First-principles data

Crystal  Space group  expt.  Functional  Remark  Enthalpy of formation [eV/atom]
tetragonal Be3Cd2O5  I-4m2, #119  -  MACE-MPA-0 (machine-learned potential)  -  -2.0
rutile (TiO2)  -  formation enthalpy -944 kJ/mol, or -3.2613 eV/atom (rutile, 298.15 K)  DFT (LDA)  -  -3.4
Al2SSe2  P-3m1  -  rev-vdW-DF2  -  -0.9
monoclinic Ni4PtPd2Fe  Pm, #6  -  DFT (r2SCAN)  -  -0.1
orthorhombic GeSnC  Ima2, #46  -  DFT (r2SCAN)  -  0.7
trigonal TaVCS2  P3m1, #156  -  HSE06+D3(BJ)  -  -1.0
monoclinic HgTeSe2  C2/m, #12  -  r2SCAN+D3(BJ)  -  -0.1
monoclinic TiRb2Br4I2  C2/m, #12  -  BEEF-vdW  -  -1.6
cubic BiInAg4  F-43m, #216  -  r2SCAN+SOC  -  0.1
cubic RuTi15  Pm-3m, #221  -  DFT (r2SCAN)  -  0.0
Mn5Co  P-62m  -  MS-B86bl  -  0.2
tetragonal RuHf7  I4/mmm, #139  -  DFT (r2SCAN)  -  0.0
monoclinic Rb2N2F  C2/m, #12  -  AM05  -  -1.3
tetragonal Al2NiCo  P4/mmm, #123  -  GAM  -  -0.6
grumiplucite (Bi2HgS4)  C2/m, #12  -  MACE-MPA-0 (machine-learned potential)  -  -0.3
rhombohedral Mn6Si  R-3m, #166  -  hybrid DFT (HSE06)  doubtful: the run may have ended in a false, metastable or unconverged electronic or spin state  0.2